formula	symmetry	theory	remark	result
BiSbSTe2	Imm2	GGA-PBEsol	-	mean atomic volume 28.8 Å^3/atom
Pb4SeSTe2	I-4, no. 82	r²SCAN	doubtful	hole eff. mass (directional harmonic avg.) 0.555 m_0